According to DFT (r2SCAN), a (010) slab of NbW4Mo (Amm2, No. 38) (6.3 Å film) (remark: doubtful: the cells may differ in a second way, such as a distortion that only some of them made, so their differences needn't come from the stated change) has a surface energy of 3.94 J/m2.
At the DFT (r2SCAN) level, the (0001) surface of Mn3Ni (P63/mmc) (3.9 Å film) shows a density of states within about 0.2 eV of the Fermi level of 1.475 states/eV per atom.
At the DFT (PBEsol) level, a neutral Ga vacancy in SrAg3Ga (I4mm) (25-atom cell) shows a density of states within about 0.4 eV of the Fermi level of 0.417 states/eV per atom.
According to r²SCAN+rVV10, the (010) surface of Cs2BaCd2O4 (C2/m) (7.9 Å film) has an electron affinity of 1.62 eV.
At the MACE-MPA-0 (machine-learned potential) level, Sb substituting for Te (site 2 of 2) in Pt3Se4Te2 (R3) (1 in 8) (remark: doubtful: it includes the strain energy of another functional's geometry) shows a substitution energy of 0.26 eV.
At the PET-OMat-S (machine-learned potential) level, Ti3Se4 (C2/m) shows a volume of 19.8 Å³/atom.
According to DFT (r2SCAN), yttrium incorporated on the calcium sublattice (YCa) in CaSc2Pt3 (P4/mmm, No. 123) (1 in 4) has a lattice constant a of 3.307 Å, a lattice constant c of 10.30 Å, a mean distance from the doped site to its 14 nearest neighbours of 3.193 Å and a change in volume per atom of 0.005 %.
At the PBEsol+DMFT level, the (100) surface of α-Sr2VO4 (I4/mmm) (3.8 Å film) shows a largest lasting moment of a d shell in the paramagnet of 0.944 μB and a largest instantaneous moment of a d shell of 1.541 μB.
At the rVV10 level, a 2D form of Sn4PtS9Se (Cm, No. 8) (1 layer) shows a cleavage energy of 0.36 J/m2.
According to DFT (PBEsol), ordered Sn0.5Ge0.5Se2 (P1, No. 1) (remark: doubtful) has a hole mass (harmonic mean over directions) of 1.651 m_e.
According to DFT (PBEsol), cadmium incorporated on the aluminum sublattice (CdAl) (site 1 of 3) in Sr2MgIn3Al4 (P-4m2, No. 115) (1 in 16) has a substitution energy of -0.25 eV.
At the DFT (r2SCAN) level, a (001) slab of Sr2Pt2Al3 (C2/m, No. 12) (19.4 Å film) shows a mean distance to the nearest neighbour of 2.699 Å, a distance between the film's outermost nuclei of 17.91 Å and a shortest distance between two atoms of 2.478 Å.
According to WC, rhenium incorporated on the molybdenum sublattice (ReMo) in D019 MoCo3 (25% Re) has a density of states within about 0.4 eV of the Fermi level of 0.960 states/eV per atom, a spin polarisation near the Fermi level of 0.64 %, a net spin moment of the cell of 3.098 μB and a largest spin moment on one atom of 0.316 μB.
According to hybrid DFT (HSE06), a neutral gallium vacancy (VGa) (site 2 of 5) in InGa5PAs5 (Pm, No. 6) (24-atom cell, from the pure elements) (remark: doubtful: it includes the strain energy of another functional's geometry) has a defect formation energy of 4.17 eV.
According to HSEsol, Ag3NO3Se (R3c, No. 161) has a calculated widest gap near the Fermi level of 1.984 eV and a calculated gap between filled and empty levels of 1.984 eV.
According to r²SCAN+rVV10, a (010) slab of La5CoAu2 (Pbam, No. 55) (12.4 Å film) has a work function of 2.72 eV.
According to PET-MAD-S 1.6 (machine-learned potential), a neutral zinc vacancy (VZn) (3-fold site) in Sr3Pt4Zn4 (Immm, No. 71) (33-atom cell, from the pure elements) has a defect formation energy of 1.44 eV.
According to WC, CoPtF6 (R-3, No. 148) has a calculated gap between filled and empty levels of 0.334 eV.
According to r²SCAN+SOC, a (11-20) slab of Sc3Sb2S (P-3m1, No. 164) (3.9 Å film) has a density of states within about 0.2 eV of the Fermi level of 0.535 states/eV per atom.
According to DFT (r2SCAN), the (11-20) surface of InBP2 (P3m1) (7.2 Å film) has a calculated band gap of 1.10 eV.
According to DFT (PBEsol), titanium incorporated on the scandium sublattice (TiSc) in Sc2AgZn (P4/mmm, No. 123) (1 in 16) has a density of states within about 0.4 eV of the Fermi level of 0.895 states/eV per atom, a spin polarisation near the Fermi level of 3.02 %, a net spin moment of the cell of 1.209 μB and a largest spin moment on one atom of 0.832 μB.
At the r²SCAN-L level, La2IrPt3Si4 (P-4m2) shows a density of states within about 0.4 eV of the Fermi level of 0.484 states/eV per atom.
At the r²SCAN+D3(BJ)-ATM level, a (110) slab of ordered Cd0.5Hg0.5Te (I-42d, No. 122) (13.8 Å film) shows a calculated smallest direct gap of 1.045 eV.
According to hybrid DFT (HSE06), zirconium incorporated on the barium sublattice (ZrBa) in Ba2CuO3 (Immm, No. 71) (1 in 10) has a density of states within about 0.4 eV of the Fermi level of 0.103 states/eV per atom.